Calculated properties

| formula | space group | measured | method | result |
|---|---|---|---|---|
| rhombohedral Pd9Ti12Se8S16 | R-3m, No. 166 | - | r2SCAN meta-GGA | volumetric mass density 5.36 g/cc; energy relative to competing phases 68 meV atom⁻¹; energy of cohesion 4.69 eV/atom; total DOS at the Fermi energy 0.41 per eV per atom |
| PbMn8Si15O40 | P-1 | - | r2SCAN+U | volumetric mass density 4.42 g/cc |
| μ-YBO3 | C2/c, No. 15 | - | r2SCAN meta-GGA | volumetric mass density 4.09 g/cc; energy relative to competing phases 29 meV atom⁻¹; energy of cohesion 7.12 eV/atom |
| tetragonal CeB4 | P4/mbm, No. 127 | density 5.75 g/cm³ | DFT (PBEsol) | volumetric mass density 5.93 g/cc; energy relative to competing phases -125 meV atom⁻¹; total DOS at the Fermi energy 0.62 per eV per atom |
| tetragonal CaPt2In7 | I4/mmm, No. 139 | - | r2SCAN meta-GGA | volumetric mass density 8.85 g/cc; energy relative to competing phases 5 meV atom⁻¹; energy of cohesion 3.56 eV/atom; total DOS at the Fermi energy 0.30 per eV per atom |
| triclinic K8Sr8Sn8HCl38F | P1, No. 1 | - | r2SCAN+rVV10 | volumetric mass density 3.28 g/cc; energy relative to competing phases 30 meV atom⁻¹; energy of cohesion 3.75 eV/atom |
| zinc-blende HgS | - | density 7.7 g/cm³ (metacinnabar (α', cubic)), cohesive energy 95 kcal/mol (four-coordinate structure) | r2SCAN+rVV10 | volumetric mass density 7.54 g/cc; energy of cohesion 2.09 eV/atom; total DOS at the Fermi energy 0.004 per eV per atom |
| α-Zr | P63/mmc, No. 194 | density 6.49 g/cm³ (hcp, 298 K), cohesive energy 610 kJ/mol (enthalpy of atomisation) | r2SCAN meta-GGA | volumetric mass density 6.45 g/cc; energy of cohesion 5.68 eV/atom; total DOS at the Fermi energy 0.764 per eV per atom |
| tetragonal NaTh2O2Te2Cl | I4/mmm, No. 139 | - | r2SCAN+rVV10 | volumetric mass density 6.82 g/cc; energy relative to competing phases 57 meV atom⁻¹; energy of cohesion 5.88 eV/atom |
| Ca4SiTe2 | I-42d | - | r2SCAN+rVV10 | volumetric mass density 3.66 g/cc; energy relative to competing phases 53 meV atom⁻¹; energy of cohesion 3.95 eV/atom |
| LuN | Fm-3m | density 11.59 g/cm³ (cubic, theoretical density) | r2SCAN+rVV10 | volumetric mass density 11.92 g/cc; energy relative to competing phases -754 meV atom⁻¹; energy of cohesion 6.85 eV/atom |
| tetragonal CoOs2Au2Al4 | I4/mmm, No. 139 | - | r2SCAN meta-GGA | volumetric mass density 12.38 g/cc; energy relative to competing phases 1 meV atom⁻¹; energy of cohesion 5.12 eV/atom; total DOS at the Fermi energy 0.28 per eV per atom |
| B2 MgAg | - | density 6.089 g/cm³ (beta', single crystal, 150 K) | r2SCAN meta-GGA | volumetric mass density 6.09 g/cc; energy relative to competing phases -29 meV atom⁻¹; energy of cohesion 2.50 eV/atom; total DOS at the Fermi energy 0.27 per eV per atom |
| hexagonal Nb4N5 | P-6m2, No. 187 | - | r2SCAN meta-GGA | volumetric mass density 7.63 g/cc; energy relative to competing phases 189 meV atom⁻¹; energy of cohesion 6.59 eV/atom; total DOS at the Fermi energy 0.45 per eV per atom |
| cubic Zr3Ni3Sb4 | I-43d, No. 220 | - | r2SCAN+rVV10 | volumetric mass density 8.36 g/cc; energy relative to competing phases -5 meV atom⁻¹; energy of cohesion 5.12 eV/atom |
| TiMoC2 | P63/mmc | - | r2SCAN meta-GGA | volumetric mass density 6.91 g/cc; energy relative to competing phases -5 meV atom⁻¹; energy of cohesion 7.01 eV/atom; total DOS at the Fermi energy 0.08 per eV per atom |
| rock-salt SrS | Fm-3m, No. 225 | density 3.7 g/cm³ (NaCl type), cohesive energy 4.65 eV per atom (from formation heats) | r2SCAN+rVV10 | volumetric mass density 3.65 g/cc; energy relative to competing phases -387 meV atom⁻¹; energy of cohesion 4.99 eV/atom |
| Lu4Pd3 | I4/mmm | - | r2SCAN+rVV10 | volumetric mass density 11.41 g/cc; energy relative to competing phases 37 meV atom⁻¹; energy of cohesion 5.31 eV/atom; total DOS at the Fermi energy 0.67 per eV per atom |
| orthorhombic BaLa2O4 | Cmcm, No. 63 | - | r2SCAN meta-GGA | volumetric mass density 6.18 g/cc; energy relative to competing phases 40 meV atom⁻¹; energy of cohesion 6.43 eV/atom |
| rhombohedral Bi17Se4 | R-3m, No. 166 | - | r2SCAN+D4 | volumetric mass density 9.03 g/cc; energy relative to competing phases 32 meV atom⁻¹; total DOS at the Fermi energy 0.19 per eV per atom |
| trigonal Mg9W12(OH)2S24Cl16 | P3, No. 143 | - | r2SCAN meta-GGA | volumetric mass density 4.64 g/cc; energy relative to competing phases 12 meV atom⁻¹; energy of cohesion 4.72 eV/atom |
| orthorhombic Fe5Co6Al | Immm, No. 71 | - | r2SCAN meta-GGA | volumetric mass density 7.97 g/cc; energy relative to competing phases 1 meV atom⁻¹; energy of cohesion 4.89 eV/atom; total DOS at the Fermi energy 0.19 per eV per atom |
| triclinic Bi11Sc12SbO36 | P1, No. 1 | - | r2SCAN meta-GGA | volumetric mass density 7.11 g/cc; energy relative to competing phases 36 meV atom⁻¹; energy of cohesion 5.52 eV/atom |
| orthorhombic Sc3ZrAlSi2Te | Cmcm, No. 63 | - | r2SCAN+rVV10 | volumetric mass density 4.46 g/cc; energy relative to competing phases 52 meV atom⁻¹; energy of cohesion 5.22 eV/atom; total DOS at the Fermi energy 0.53 per eV per atom |